Computed values

IrV8 (space group I4/mmm) by GGA-PBEsol => V/N 13.0 Å³ per atom
Sc5SeTe4 (space group R-3m) by GGA-PBEsol => V/N 23.5 Å³ per atom
Ni3IrGe2Si2 (space group Pm), -2.4% uniaxial strain along [001] by GGA-PBEsol => V/N 13.0 Å³ per atom
Ce3Te4 (space group I-43d) by MACE-MPA-0 (machine-learned potential) => V/N 30.9 Å³ per atom
Pd2Fe5Mn (space group Pmmm) by MACE-MPA-0 (machine-learned potential) => V/N 13.2 Å³ per atom
SnNb3Ge5 (space group C2) by GGA-PBEsol => V/N 16.6 Å³ per atom
PtV3N (space group Pm-3m) by HSE => V/N 11.7 Å³ per atom
Fe7MnB8 (space group Cm) by PET-OMat-S (machine-learned potential) => V/N 8.0 Å³ per atom